Calculated properties

We ran PBE on Hf substituting for Ta in Ta3Pb (Pm-3n) (1 in 24) (remark: doubtful: it includes the strain energy of another functional's geometry) and found that its ΔE_sub is -0.2 eV.
We ran PBE+D3(BJ) on the (11-20) surface of In5P3Sb2 (R3m) (8.7 Å film) and found that its calculated smallest valence-to-conduction band gap at the same k-point is 0.998 eV.
When the (11-20) surface of alpha-CTa2 (P-3m1) (4.6 Å film) is calculated with r2SCAN (remark: doubtful: it includes the strain energy of another functional's geometry), the surface energy σ is 3.6 J/m^2.
When a neutral Sb vacancy defect (Vac_Sb) (site 2 of 2) in CdSb2TiS6 (R3) (30-atom supercell, elemental reference states) is calculated with PBEsol, the defect formation enthalpy ΔHf is 2.2 eV.
When the (010) surface of InSe (Pnnm) (22.2 Å film) is calculated with PW91 (remark: doubtful: it includes the strain energy of another functional's geometry), the surface energy σ is 0.6 J/m^2.
When a neutral Sn vacancy defect (Vac_Sn) (site 1 of 2) in SnSi2Ge3 (P3m1) (36-atom supercell, elemental reference states) is calculated with PBEsol (remark: doubtful: it includes the strain energy of another functional's geometry), the defect formation enthalpy ΔHf is 1.9 eV.
When the (010) surface of Ga2InSb3 (Imm2) (t_film = 6.7 Å) is calculated with PBE, the ionization potential (IP) is 4.6 eV.
When the (110) surface of Al2CuRu (P4/mmm) (t_film = 8.5 Å) is calculated with PBE, the work function is 4.7 eV.
When Pb4PdFe (I422) is calculated with EAM (force field) (remark: doubtful: it relaxed to a cell whose proportions differ from the given one's by over 8%), the compression modulus is 64 GPa.
When In2Al2AsPBi2 (Cmm2) is calculated with PBEsol, the energy relative to the composition-weighted average of InAlAsBi and InAlPBi in their Pmm2 forms is 0.460 meV atom⁻¹.
When the (100) surface of HfCoNiSi2 (I-4m2) (5.5 Å film) is calculated with AM05 (remark: doubtful: it includes the strain energy of another functional's geometry), the surface energy σ is 2.8 J/m^2.
We ran r2SCAN+rVV10 on Y4NiPt3Sb4 (P-43m) and found that its cell volume per atom is 23 A^3/atom.
When the (100) surface of TaW (Cmmm) (8.1 Å film) is calculated with vdW-DF, the work function is 3.4 eV.
When the (010) surface of TaNbP4 (Cm) (6.5 Å film) is calculated with PET-MAD-S 1.6 (machine-learned potential), the surface energy σ is 2.0 J/m^2.
When Hg incorporated on the Al sublattice (Hg_Al) in AlGa2ScO6 (R3) (substituted fraction x = 1/4) is calculated with PBE, the net spin magnetic moment per cell is 0.998 μ_B and the maximum local spin moment is 0.123 μ_B.
We ran LDA on Zn substituting for Al in MoAlSi (P3212) (1 in 9) (remark: doubtful: it includes the strain energy of another functional's geometry) and found that its ΔE_sub is 1.0 eV.
We ran PBE on the (110) surface of CsCl-type LaHg (Pm-3m) (11.1 Å film) and found that its surface energy σ is 0.7 J/m^2.
When the (110) surface of Cu3NiRu (I4mm) (t_film = 7.1 Å) is calculated with LDA, the magnetization M is 0.2 Bohr magnetons per atom.
We ran r2SCAN on the (100) surface of NiCoSi4 (Pmmn) (t_film = 7.5 Å) and found that its electronic density of states near the Fermi level (within about 0.2 eV) is 0.380 states/eV per atom.
We ran vdW-DF-cx on the (11-20) surface of 3R-InAgO2 (t_film = 6.6 Å) (remark: doubtful: it includes the strain energy of another functional's geometry) and found that its surface energy σ is 1.1 J/m^2.
When Ba2AlAs (Amm2) is calculated with PBE, the electronic density of states near the Fermi level (within about 0.2 eV) is 0.553 states/eV per atom, the average Fermi velocity is 2.861 10⁵ m/s, the Hill-averaged shear modulus GH is 17.05 GPa, the polycrystalline Young's modulus (Hill) is 42.72 GPa, the Hill-averaged Poisson ratio is 0.253 and the aggregate compressional wave velocity VP is 3.360 km/s.
We ran PBEsol on the (100) surface of NiPtSi2 (Pmn21) (t_film = 7.0 Å) and found that its work function is 4.8 eV.
We ran r2SCAN on the (010) surface of beta-FeB (Pnma) (4.4 Å film) (remark: doubtful: it includes the strain energy of another functional's geometry) and found that its surface energy σ is 3.0 J/m^2.
We ran PBEsol on Mn incorporated on the Bi sublattice (Mn_Bi) in a sheet of BiSbSe3 (25% Mn doping) (remark: doubtful) and found that its work function is 5.3 eV.